DFT results

amorphous InGaZnO4, O atom (neighbours Ga at 1.84 Å (which has 4 O), Zn at 1.95 Å (4 O), In at 2.07 Å (5 O)), undefected host, quenched structure no. 2, broadening width 1 eV, energies corrected to reproduce the experimental peak in ZnO | LAK with a full core hole on r2SCAN geometries (remark: such values missed their lab check; a learned potential made the glass) | leading-edge position of the O K-edge XAS at σ_abs = 0.25 Mb: 531.89 eV | O K-edge XAS intensity-weighted average energy (IWAE, 528–548 eV): 538.80 eV | energy position of peak 1 of 4 in the O K-edge X-ray absorption near-edge structure: 534.6 eV | energy position of oxygen K-edge XANES peak 2 of 4: 537.9 eV | O K-edge absorption peak energy (3rd of 4 peaks): 543.9 eV | 4th peak energy in O K-XANES (of 4 peaks): 547.2 eV